## ThSi2-type Si₂Y, r2SCAN structure
DFT (PBEsol) results
G/A (ballistic) across (001): 0.649 ×10¹⁵ S/m²
G/A (ballistic) across (100): 0.564 ×10¹⁵ S/m²
G/A (ballistic) across (110): 0.583 ×10¹⁵ S/m²
G/A (ballistic) across (101): 0.576 ×10¹⁵ S/m²
G/A (ballistic) across (111): 0.591 ×10¹⁵ S/m²

## F interstitial in amorphous InGaZnO₄ (cooling rate 270 K/ps), at a site where it rests at charge -1 as a fluoride ion, with F bonded to Zn at 2.09 Å, In at 2.17 Å, In at 2.23 Å, Fermi level at the conduction band minimum, against ½F2
r2SCAN meta-GGA results
remark: a learned potential made the glass; not checked against measurements; one site in one model; includes a lasting rearrangement of the glass
defect formation energy, q = -1: -3.57 eV

## AlN(0001) with 75% of the surface Al atoms bearing NH₂ and 25% bearing NH₃, tetrakis(tert-butoxo)hafnium adsorbed, 1.00 nm² cell
optB88-vdW//r2SCAN+rVV10 results
remark: not checked against measurements; crowded by its periodic images; the polar slab has an unscreened field
energy of molecular adsorption, with negative values meaning bound: -1.48 eV

## proton bound to O at the 180° domain wall on (11-20) in R3c LiNbO3, the Y wall, charge +1, defect at (0.25, 0.625, 0.875) of the non-polar parent's rhombohedral cell, one defect per 82 Å² of wall
PBEsol on r2SCAN+rVV10 geometries results
remark: not checked against measurements
clean-wall barrier for an equal wall area: 0.172 eV